Calculated properties

[PBEsol] HfSiO4 (P-421m): density = 7.482 g/cm³, mean distance to the nearest neighbour = 1.834 Å, lattice constant a = 4.489 Å, lattice constant c = 5.959 Å, mean distance from the Si site to its 6 nearest neighbours = 1.826 Å [experimental value: HfSiO4 (tetragonal, I41/amd): density = 7 g/cm³ (298 K)]
[PBE] ordered Ge0.5Si0.5O2 (I-4, tetragonal), +1.5% biaxial strain in the (001) plane (remark: without LO-TO splitting): highest zone-center phonon = 986 cm-1